First-principles data

At the r²SCAN level, RbBeCmF6 (P21/m, No. 11) shows a distance to the next conduction band of its spin of 0.00 eV, a hole density of states mass of 32 m_e, an effective density of valence states at 300 K of 4.5e+21 per cm³ and a distance to the next valence band of its spin of 0.03 eV.

At the r²SCAN+U level, K2CeCoO4 (I-4) shows a distance to the next conduction band of its spin of 0.00 eV, a hole mass of 4.5 m_e, a hole density of states mass of 3.7 m_e, an effective density of valence states at 300 K of 1.8e+20 per cm³ and a distance to the next valence band of its spin of 0.11 eV.

According to r²SCAN+U, CeCaNaF6 (P3, No. 143) has a distance to the next conduction band of its spin of 0.04 eV, a hole density of states mass of 46 m_e and an effective density of valence states at 300 K of 7.8e+21 per cm³.

At the r²SCAN level, Cu3SrLi4F12 (Im-3, No. 204) shows a distance to the next conduction band of its spin of 0.00 eV, a distance to the conduction bottom of the other spin of 3.34 eV, a hole mass of 34 m_e, a hole density of states mass of 19 m_e, an effective density of valence states at 300 K of 2.1e+21 per cm³ and a distance to the next valence band of its spin of 0.00 eV.

According to r²SCAN, α-GdB3O6 has a distance to the next conduction band of its spin of 0.00 eV, a distance to the conduction bottom of the other spin of 1.57 eV, a hole mass of 2.2 m_e, a hole density of states mass of 2.0 m_e, an effective density of valence states at 300 K of 7.3e+19 per cm³ and a distance to the next valence band of its spin of 0.13 eV.

At the r²SCAN+U level, UNaF6 (Fm-3m, No. 225) shows a distance to the next conduction band of its spin of 0.00 eV, a distance to the conduction bottom of the other spin of 0.05 eV, a hole density of states mass of 37 m_e, an effective density of valence states at 300 K of 5.7e+21 per cm³, a distance to the next valence band of its spin of 2.39 eV and a distance to the valence top of the other spin of 2.32 eV.